First-principles data

| Crystal | Case | Theory | Remark | Result |
|---|---|---|---|---|
| Si(111) saturated with one H on every outermost Si atom | reaction Si-H* + SiMe3(NMe2) → Si-SiMe3* + HNMe2 (ligand exchange on a hydrogen-ended surface), 1.15 nm² simulation cell | rev-vdW-DF2//r²SCAN+rVV10 | not checked against measurements | ΔE_ads before reaction (negative if bound) -0.41 eV; E_rxn (separated products vs. separated reactants) 0.11 eV; energy of reaction from isolated reactants to adsorbed products, before any product desorbs -0.22 eV; product desorption energy 0.33 eV |
| bare a-HfO2 | etch step CH2F2(g) → CH2F (on 1 Hf and 1 O) + F (on 1 Hf) (CH2F2 breaking its C-F bond), in-plane supercell area: 1.19 nm2 | r²SCAN+rVV10 | not checked against measurements; one patch of a glass that a learned potential made | adsorption energy of the reactant in the initial state, negative when bound -0.96 eV; energy of the product relative to the separated reactants -3.06 eV |
| otherwise H-covered Si(001)-2×1, with one Ge atom in the nearest like top site that isn't bonded to the site | reaction SiHCl3(g) → SiHCl2* + Cl* (dissociative adsorption) at the two atoms of one dimer (bare Si and bare Si), 2.36 nm² cell | rev-vdW-DF2//r²SCAN+rVV10 | not checked against measurements | ΔE_ads before reaction (negative if bound) -0.38 eV; E(product) − E(separated reactants) -2.27 eV |
| hydroxylated α-cristobalite SiO2(101) with 4.9 single silanols per nm² | reaction O-TaCl4* + Si2H6 → O-TaHCl3* + SiH2(SiH3)Cl (ligand swap with a co-reactant; following O-H* + TaCl5 → O-TaCl4* + HCl; the grafted Ta is bonded to one O and one OH of the surface), 1.63 nm² simulation cell | RPBE//r²SCAN+rVV10 | not checked against measurements | ΔE_ads before reaction (negative if bound) 0.19 eV; E_rxn (separated products vs. separated reactants) 0.08 eV; reaction energy at the most stable site found, from separated reactants to separated products 0.19 eV; energy of reaction from isolated reactants to adsorbed products, before any product desorbs 0.37 eV; product desorption energy -0.28 eV |